Simulation summary

Compound & Space group & Method & Lowest optical phonon frequency at Γ (imaginary shown as negative) [cm-1] \\
\hline
ZnO & R3m & LDA & 67.44 \\
MgGeN$_{2}$ & R$\bar{3}$m & PET-MAD-S 1.6 (machine-learned potential) & 167.0 \\